DFT results

r2SCAN meta-GGA predicts that MgZn4STe4 [I-4m2] has a volume per atom of 27.5 Å³ per atom. DFT (PBEsol) predicts that tetragonal Co$_{5}$Ir [P4/mmm, No. 123] (ε$_{biax}$ = -1.5% in the (001) plane) has a volume per atom of 11.0 Å³ per atom. rev-vdW-DF2 gives 2H-niobium disulfide (ε_[1$\bar{1}$00] = +0.75%, uniaxial) a volume per atom of 18.9 Å³ per atom. r2SCAN meta-GGA predicts that CaZrP2O8 [C2/m] has a volume per atom of 13.2 Å³ per atom.